Simulation summary

DFT-PBEsol run on 2H-WTe2 (space group P63/mmc), Cl substituting for Te, 1 in 16 (remark: doubtful: it includes the strain energy of another functional's geometry) finished: energy of substitution = -0.09 eV
hybrid DFT (HSE06) run on WPt2Ni2 intermetallic (space group #12), (110)-oriented surface, 9.5 Å slab finished: E_vac − E_F = 5.05 eV
r2SCAN+rVV10 run on AuGa intermetallic (space group #62), aluminum substitutional on gallium (AlGa), 1 out of 16 finished: density of electronic states g(E) within roughly 0.4 eV on either side of the Fermi level = 0.254 states/eV per atom
hybrid DFT (HSE06) run on Mg2Ag3In intermetallic (space group #65), (010)-oriented surface, 13.9 Å slab finished: E_vac − E_F = 4.21 eV
SevenNet-0 (machine-learned potential) run on antifluorite magnesium silicide, tin substitutional on silicon (SnSi), 1 out of 16 finished: energy of substitution = -0.11 eV
DFT (r2SCAN) run on beta-calcium tetraborate, antimony substitutional on calcium (SbCa), 1 out of 4 finished: total spin moment m_s of the cell = 1 μ_B, largest local magnetic moment (spin contribution) = 0.268 μ_B
vdW-DF3-opt2 run on ordered InP0.5Sb0.5(100) (space group #5), 17.5 Å slab finished: ionization energy = 4.88 eV
DFT (r2SCAN) run on BaMgAsF (space group P4/nmm), Si substituting for As, 1 in 8 (remark: doubtful) finished: total spin moment m_s of the cell = 0.333 μ_B, largest local magnetic moment (spin contribution) = 0.113 μ_B
PET-OMat-S (machine-learned potential) run on Hg2Cd2SeTe3 (space group #6) finished: incompressibility = 36 GPa
DFT (r2SCAN) run on Ta4Mn intermetallic (space group #87), (110)-oriented surface, 15.3 Å slab finished: mean nearest-neighbour (NN) spacing = 2.649 Å, film thickness measured between the outermost atomic centers = 13.73 Å, shortest nearest-neighbor distance = 2.487 Å
hybrid DFT (HSE06) run on magnesium mercury zinc sulfide (MgHgZn2S4) (space group #8) finished: E_f = -0.92 eV per atom
DFT (r2SCAN) run on TiPd2Au4 (space group C2/m), (100) surface, 13.5 Å film finished: E_vac − E_F = 4.79 eV
r2SCAN+SOC run on SrMgAu2Ga2 (space group P-3m1), (10-10) surface, 11.6 Å film (remark: doubtful) finished: density of electronic states g(E) within roughly 0.2 eV on either side of the Fermi level = 0.469 states/eV per atom
DFT-PBEsol run on VPd9Sn2 (space group P4/mmm), In substituting for Sn, 1 in 4 finished: energy of substitution = 0.07 eV
DFT-PBEsol run on SnY4N2S (space group #187), tellurium substitutional on sulfur (TeS), 1 out of 4 finished: energy of substitution = 2.58 eV
DFT (LDA) run on BaPd2Au intermetallic (space group #166) finished: density of electronic states g(E) within roughly 0.2 eV on either side of the Fermi level = 0.386 states/eV per atom, mean Fermi velocity ⟨v_F⟩ = 7.449 10⁵ m/s